DFT results

crystal; symmetry; system; functional; remark; result; measured
GaAl6As5Sb2; Cm; -; HSE06@PBE; -; "calculated widest gap in the density of states around E_F 0.872 eV; calculated E_LUMO − E_HOMO 0.872 eV"; -
CoF4Mn; Cmm2, No. 35; Cl substitutional on F (next to 2 Co and 1 Mn), 1/16 substitution; HSEsol; doubtful; calculated widest gap in the density of states around E_F 3.872 eV; -
SSe2Zn3; P63mc, No. 186; I substitutional on Se (site 1 of 2), 25% I-doped; r2SCAN; doubtful: the moment doesn't fit the electron count, so bands are partly filled on this k-mesh; "calculated widest gap in the density of states around E_F 0.907 eV; calculated E_LUMO − E_HOMO 0.000 eV"; -
rock-salt silver chloride; -; Na substitutional on Ag, 1/16 substitution; HSE06@PBE; -; "calculated widest gap in the density of states around E_F 2.442 eV; calculated E_LUMO − E_HOMO 2.442 eV"; undoped AgCl (Fm-3m): band gap 3.25 eV (indirect)
ordered W0.75Mo0.25Se2; Pmm2, No. 25; neutral Se vacancy (site 4 of 4), 24-atom simulation cell; rev-vdW-DF2; -; "calculated widest gap in the density of states around E_F 0.577 eV; calculated E_LUMO − E_HOMO 0.577 eV"; -
tetragonal ruthenium sesquisilicide; -; Co substitutional on Ru (6-fold site), 12.5% Co-doped; PBE; -; "calculated widest gap in the density of states around E_F 0.585 eV; calculated E_LUMO − E_HOMO 0.000 eV"; undoped Ru2Si3 (tetragonal, P-4c2): band gap 0.44 eV (high-temperature phase, above 1200 K, high-temperature resistivity)
manganese(II) bromide (MnBr2); -; Li substitutional on Mn in a sheet, 25% Li-doped; HSE06; -; "calculated widest gap in the density of states around E_F 3.584 eV; calculated E_LUMO − E_HOMO 0.000 eV; net spin magnetisation per cell 14 μB; max. atomic spin moment m_s 4.411 μB"; -
ordered Si0.5Ge0.5; Cm, No. 8; neutral Si antisite on the Ge site (site 3 of 5), 30-atom simulation cell; HSE06@PBE; -; "calculated widest gap in the density of states around E_F 1.112 eV; calculated E_LUMO − E_HOMO 1.112 eV"; Si0.5Ge0.5 (alloy, amorphous): optical gap 1.43 eV (film, hydrogenated a-Si,Ge:H, about 50 at.% Ge, magnetron sputtered, Tauc plot)
β-silicon nitride; P63/m, No. 176; neutral N vacancy (site 1 of 2), 42-atom simulation cell; HSE06; -; "calculated widest gap in the density of states around E_F 3.122 eV; calculated E_LUMO − E_HOMO 0.000 eV; net spin magnetisation per cell 1 μB; max. atomic spin moment m_s 0.111 μB"; undoped Si3N4 (amorphous): band gap 5.0 eV (298 K)
ordered WSe1.5Te0.5; P3m1, No. 156; -; LDA; -; "calculated widest gap in the density of states around E_F 0.804 eV; calculated E_LUMO − E_HOMO 0.804 eV"; -
orthorhombic zinc monoantimonide; Pbca, No. 61; Te substitutional on Sb, 1/16 substitution; r²SCAN+D3(BJ)-ATM; -; "calculated widest gap in the density of states around E_F 0.282 eV; calculated E_LUMO − E_HOMO 0.000 eV"; undoped ZnSb (Pbca): band gap 0.5 eV (298 K)
InO7ScSi2; C2, No. 5; -; PBEsol; -; "calculated widest gap in the density of states around E_F 3.647 eV; calculated E_LUMO − E_HOMO 3.647 eV"; -
InAlN2; R3m; neutral N vacancy (next to 3 Al and 1 In), 28-atom cell; PBE+D4; -; "calculated widest gap in the density of states around E_F 1.631 eV; calculated E_LUMO − E_HOMO 0.000 eV"; Al0.5In0.5N (alloy, wurtzite, P63mc): optical gap 2.56 eV (film, sputtered on sapphire, degenerate n-type 10^20-10^21 cm-3, Burstein-Moss shifted)
C2SiTi; R3m, No. 160; neutral Ti vacancy, 28-atom simulation cell; PBE; -; "calculated widest gap in the density of states around E_F 0.359 eV; calculated E_LUMO − E_HOMO 0.000 eV"; -
Al2GaInO6; Cm, No. 8; N substitutional on O (next to 2 Al, 1 Ga and 1 In), 1/18 substitution; HSE06@PBE; -; "calculated widest gap in the density of states around E_F 2.212 eV; calculated E_LUMO − E_HOMO 1.948 eV; net spin magnetisation per cell 1 μB; max. atomic spin moment m_s 0.231 μB"; -
W2S3Se; Pmm2; -; HSE06; -; "calculated widest gap in the density of states around E_F 1.401 eV; calculated E_LUMO − E_HOMO 1.401 eV"; -